Simulation summary

H$_{3}$PO$_{4}$ attack on a Sc(OH)F(H$_{2}$O)-NHSc(OH)$_{2}$(H$_{2}$O) cluster representing ScN with Sc–N bond rupture in aqueous medium, 3 added explicit waters, c(etchant) = 1 mol/L, via initial addition of the new group to the metal
functional: r2SCAN-D4/SMD//B3LYP-D4
remark: this method missed its lab check; the metal has fewer neighbors than in many solids, so may react far more easily than its film; the metal may hold too few waters; ωB97M-V's barriers on metals are below measured ones; forms with a further bridge, which can be much lower, were left out
maximum Gibbs energy rise from the reactants or any on- or off-path minimum to a later transition state at 25 °C: 46.9 kJ/mol
log10(k$_{Eyring}$/s⁻¹) per bond at 25 °C with 1 mol/L etchant: 4.6

Ge-Si oxidation in GeH(SiH$_{3}$)(OH)-SiH$_{3}$ (cluster model for SiGe) by peroxyethanoic acid with added HF, aqueous, 3 extra explicit H2O, preassociated etchant at 1 mol/L, multistep oxidation
functional: ωB97M-V/SMD//B3LYP-D4
remark: this method missed its lab check
complexation free energy at 25 °C (reactant complex minus separated reactants): 19.9 kJ/mol
Gibbs free energy of the first transition state (Si-O bond formation and 3 H transfers) relative to the separated reactants at 25 °C: 66.1 kJ/mol
ΔG(INT) vs. separated reactants (bond intact, 25 °C): 61.6 kJ/mol
Gibbs energy of the second transition state relative to the separated reactants (Ge-O forms, Ge-Si breaks, O-O breaks and 3 H transfers, 25 °C): 81.1 kJ/mol
ΔG of the product complex vs. separated reactants (25 °C): -437.4 kJ/mol

amorphous In-Ga-Zn oxide (In:Ga:Zn = 2:3:1), O atom (bonded to 1 In and 2 Ga; 2.59 Å from the defect) at interstitial H (charge -1; as H on metal; nearest metals In at 1.7 Å, In at 3.0 Å, Ga at 3.1 Å, Ga at 3.3 Å and Ga at 3.6 Å)
functional: r²SCAN
remark: not checked against measurements; a learned potential made the glass; usually not the lowest form at this charge; without the cell's charged background, about 0.2 eV higher per unit of positive charge; with the core hole its sign may differ
O 1s binding energy shift in the initial-state approximation, relative to the O mean in the pristine film: -0.45 eV
defect-induced initial-state shift in the O 1s binding energy of the same atom: -0.23 eV

the reaction NiCpN* → NiN* + (Cp)* on Al-terminated NiAl(100)
functional: rev-vdW-DF2
remark: this method puts whole depositions too far uphill
Δ$_{r}$E for separately adsorbed species: -0.25 eV

gas-phase abstraction SiH(N(CH3)2)3 + H → SiH(N(CH2)(CH3))(N(CH3)2)2 + H2
functional: ωB97M-V//ωB97X-D3(BJ)
Eckart tunneling correction factor for the highest transition state at 100 °C: 2.2
Eckart tunneling correction factor for the highest transition state at 200 °C: 1.6
Eckart tunneling correction factor for the highest transition state at 300 °C: 1.4
Eckart tunneling correction factor for the highest transition state at 400 °C: 1.3

ordered In$_{0.5}$Al$_{0.5}$P (P$\bar{4}$m2), Pd in an interstitial position, growth conditions chosen to minimise the dopant's formation energy, Pd chemical potential -0.79 eV referenced to the element
functional: r2SCAN with HSE06 band edges
remark: a lower state may be missing; the defect may not keep this charge in a larger cell; an unsure finite-size correction; not checked against measurements
E$_{form}$ at the VBM (q = +3): 2.02 eV

OH-terminated amorphous InGaZnO$_{4}$ (6.9 OH nm⁻²), surface O atom (bonded to Ga, and to Zr of the adsorbate; 0.3 Å below the adsorbate-free surface's top heavy atom) beside the adsorbed product of the step O-H* + O-Zr(C5H5)(NMe2)2* → (O)2Zr(C5H5)(NMe2)* + HNMe2 (earlier: ZrCp(NMe2)3 binds at O-H and loses NMe2 as HNMe2), 0.86 nm⁻² coverage
functional: r2SCAN on r2SCAN+rVV10 geometries
remark: one small patch, and a learned potential made the glass; the surface is metastable, as it has a lower form; the product may have lower forms
ground-state Bader charge of O: -1.20 e
Q$_{Bader}$ of O (final state, incl. core-hole charge): -0.75 e

Si(110) with adsorbed H covering the rest of the surface, band of the Si-H stretch of SiH bonded to Ge and two Si (one mode per cell) at the reacting site before the step Br* + H* → HBr(g) (at two bonded surface atoms (Ge-Br and Ge-H)), lateral cell size 1.3 nm²
functional: r2SCAN+rVV10
remark: not checked against measurements
integrated IR absorption intensity per cell, polarised along the surface normal: 5.8 km/mol

zinc-blende InP (F-43m), Sr on In's site, charge -1, no free-carrier scattering, 1e20 defects/cm³, 300 K, relaxation-time approximation
functional: HSE06 (partly with r2SCAN force constants) + T-matrix and Boltzmann transport
remark: the same calculation in r2SCAN missed its lab check on dopants that give free carriers; the defect's scattering is probably a little low
cut-off frequency below which phonon modes account for 50% of the lattice heat conduction: 1.7 THz
phonon mean free path at 50% cumulative thermal conductivity: 210 nm

reaction Si3H8* → SiH3SiH2* + SiH3* on Si-terminated CoSi2(111) precovered with 2.7 Me-amd per nm², 1.49 nm² cell, Me-amd: N,N'-dimethylacetamidinate
functional: RPBE//rev-vdW-DF2
remark: the layer rearranges into a higher form than its reference, and a lower one may exist; the layer has a lower arrangement that the search missed; the barrier may be too high, as the path starts above the reactants' lowest state
transition-state energy relative to the separately adsorbed products: 2.37 eV

adsorbed HCO on a molybdenum (321) surface already covered with 1.2 ethylbenzene molecules per square nanometer, 1.67 nm² cell, PhEt: ethylbenzene
functional: rev-vdW-DF2
q$_{ads}$ (Bader): -1.20 e
adsorbate-induced work function change: 0.15 eV
highest harmonic wavenumber of the adsorbate: 2930 cm⁻¹

amorphous oxide with a metal composition of In:Ga:Zn = 1:2:1, Zn atom (bonded to 4 O; 2.89 Å from the defect) at an O vacancy (charge 0; the missing O was bonded to 1 In and 2 Ga; nearest metals Ga at 1.5 Å, Ga at 1.6 Å, In at 2.3 Å, Zn at 2.9 Å and Zn at 2.9 Å)
functional: r²SCAN
remark: such values missed their lab check; a learned potential made the glass
⁶⁷Zn quadrupole coupling constant (C_Q): 16.8 MHz
asymmetry η$_{Q}$ of the quadrupole coupling tensor: 0.20